With PBE+D3(BJ), we obtain for As4P3Cl3 (Pc) (+1.5% biaxial strain in the (001) plane) a conduction-band effective mass of 0.53 m0.
Calculations on ScHf2TaO8 (I-4) (+1% biaxial strain in the (001) plane) with rSCAN yield a conduction-band effective mass of 1.75 m0.